DFT results

According to HISS, Au on the Pd site in Pd3In7 (Im-3m, #229) (substitution level 1/12) (remark: doubtful) has a DOS within ~0.4 eV of EF of 0.170 states/eV per atom. According to HSE06, a neutral missing Ti atom (site 2 of 2) in ScTi2VO6 (R3, #146) (simulation box of 40 atoms) has a DOS within ~0.4 eV of EF of 0.044 states/eV per atom, a degree of spin polarisation around EF of 67.03 %, a total magnetization of the cell of 12 μB and a max. atomic spin moment ms of 2.129 μB. According to r²SCAN, a neutral As-on-Cu antisite (12-fold site) in CaCu6As2 (P4/mmm) (36-atom cell) has a DOS within ~0.4 eV of EF of 0.288 states/eV per atom. At the r²SCAN level, Cd on the In site (next to 2 Hg and 4 Te) in In2HgTe2 (P-1, #2) (substitution level 1/12) shows a DOS within ~0.4 eV of EF of 0.329 states/eV per atom. According to PBEsol, neutral Pd on the Zr site (12-fold site) in Zr6PdTe2 (P31m, #157) (simulation box of 27 atoms) has a DOS within ~0.4 eV of EF of 0.727 states/eV per atom. According to LDA, Mg4LaIr2 (P42/mnm) has a DOS within ~0.4 eV of EF of 0.413 states/eV per atom. According to LDA, corundum-type V2O3 (R-3c, #167) has a DOS within ~0.4 eV of EF of 0.826 states/eV per atom, a degree of spin polarisation around EF of 48.29 % and a max. atomic spin moment ms of 1.283 μB. As measured, it has an ordered moment of 1.2 μB (for V). At the LAK level, neutral Pd on the Al site in SrPd2Al (P63/mmc, #194) (simulation box of 32 atoms) shows a DOS within ~0.4 eV of EF of 0.413 states/eV per atom. According to BEEF-vdW, neutral Pt on the Ru site in Ru2CoPtAl4 (Cmmm, #65) (simulation box of 32 atoms) has a DOS within ~0.4 eV of EF of 0.306 states/eV per atom, a degree of spin polarisation around EF of 3.11 %, a total magnetization of the cell of 1.369 μB and a max. atomic spin moment ms of 0.530 μB. At the LDA level, Co substituting for Ni in Y2NiN2 (I4/mmm) (1 in 5) shows a DOS within ~0.4 eV of EF of 0.357 states/eV per atom, a degree of spin polarisation around EF of -20.82 %, a total magnetization of the cell of 1.247 μB and a max. atomic spin moment ms of 1.098 μB. According to PBEsol, CaRhP (P213, #198) has a DOS within ~0.4 eV of EF of 0.309 states/eV per atom. According to PBEsol, MnIrCoAl (F-43m) has a DOS within ~0.4 eV of EF of 0.598 states/eV per atom, a degree of spin polarisation around EF of 79.85 % and a max. atomic spin moment ms of 2.895 μB. According to LDA, Mg3Zr2 (R-3m, #166) has a DOS within ~0.4 eV of EF of 0.766 states/eV per atom. According to rev-vdW-DF2, Nb3Si2 (P4/mbm) has a DOS within ~0.4 eV of EF of 0.600 states/eV per atom. At the PBEsol level, VWRu6 (P-6m2, #187) shows a DOS within ~0.4 eV of EF of 1.151 states/eV per atom. At the PBEsol level, the neutral H interstitial in Au4Al3 (I4/mmm, #139) (simulation box of 35 atoms) shows a DOS within ~0.4 eV of EF of 0.188 states/eV per atom. According to HSE12s, Sb substituting for Ag (site 1 of 2) in 4H-Ag (P63/mmc) (1 in 36) has a DOS within ~0.4 eV of EF of 0.250 states/eV per atom. According to r²SCAN, Nb on the Pb site in PbO2 (Pnma, #62) (Nb doping level: 12.5%) has a DOS within ~0.4 eV of EF of 0.081 states/eV per atom. According to optB88-vdW, PtAl4Si (R-3m, #166) has a DOS within ~0.4 eV of EF of 0.329 states/eV per atom. According to r²SCAN, a neutral Ge-on-Se antisite (site 1 of 3) in La8GeSe7 (I4/mmm) (32-atom cell) has a DOS within ~0.4 eV of EF of 0.482 states/eV per atom. At the PBEsol level, Na on the Si site in D03 Mn3Si (substitution level 1/8) (remark: doubtful) shows a DOS within ~0.4 eV of EF of 0.957 states/eV per atom, a degree of spin polarisation around EF of 70.22 %, a total magnetization of the cell of 5.272 μB and a max. atomic spin moment ms of 2.336 μB. According to HISS, Sc6Zn5Si (Cmmm, #65) has a DOS within ~0.4 eV of EF of 0.442 states/eV per atom. At the TASK level, HfSb2 (P4/nmm, #129) shows a DOS within ~0.4 eV of EF of 0.296 states/eV per atom. According to PBEsol, V2NAs (P63/mmc, #194) has a DOS within ~0.4 eV of EF of 0.747 states/eV per atom. According to HSE06, Be on the Sn site in Ti5Sn3 (P63/mcm, #193) (substitution level 1/12) has a DOS within ~0.4 eV of EF of 0.492 states/eV per atom. At the HSE06 level, In on the Au site in AuAg3 (I4/mmm, #139) (substitution level 1/8) shows a DOS within ~0.4 eV of EF of 0.234 states/eV per atom. At the BEEF-vdW level, BaZn5 (Cmcm, #63) shows a DOS within ~0.4 eV of EF of 0.429 states/eV per atom. At the LDA level, RuSn2 (I4/mcm, #140) shows a DOS within ~0.4 eV of EF of 0.675 states/eV per atom. According to HSE12s, Pt (I4/mmm) has a DOS within ~0.4 eV of EF of 1.186 states/eV per atom. At the HSE06 level, SiGeBi6O14 (C2, #5) shows a DOS within ~0.4 eV of EF of 0.221 states/eV per atom. At the mBEEF level, CaMg2Pt (Pnma, #62) shows a DOS within ~0.4 eV of EF of 0.463 states/eV per atom. According to HSE06, Ga5AlSn (P4/mmm, #123) has a DOS within ~0.4 eV of EF of 0.334 states/eV per atom.